alpha-cristobalite SiO₂ (101) surface carrying 4.9 × 10¹⁴ single silanols/cm², band of the antisymmetric C-H stretch of CH3 bonded to N (the higher in wavenumber of 2 such; 9 modes per cell) at the reacting site after the step Zn-O-H* + Hf(NMe2)4 → Zn-O-Hf(NMe2)3* + HNMe2 (earlier: ZnMe2 binds at O-H and loses Me as CH4, then H2O replaces the grafted group's Me with OH, releasing CH4), A_cell = 1.6 nm²; r²SCAN+rVV10 (remark: the product may have lower forms); mean length of the stretching bonds 1.097 Å; Cartesian force constant between the bond's two atoms (along the bond) 28.7 eV/Å²
Sc:Hf₀.₅Zr₀.₅O₂ in the antipolar Pbca phase, 12.5 cation% Sc, with compensating V_O on 3.12% of O sites, polar-phase (111) in-plane lattice, ε_∥ = +2%, this phase in its lowest-energy epitaxial orientation, single quasirandom Hf₁₄Zr₁₄Sc₄O₆₂ supercell; r²SCAN+rVV10; mean Bader charge of Sc 2.13 e; mean Bader charge of Hf 2.72 e; mean Bader charge of Zr 2.69 e; mean Bader charge of O -1.36 e